Crystal & Symmetry & Case & Functional & Density of states within about 0.4 eV of the Fermi level [states/eV per atom] \\
\hline
CdSiCTe & P3m1 & boron replacing silicon, 1 in 9 & PBE+D3(BJ) & 0.210 \\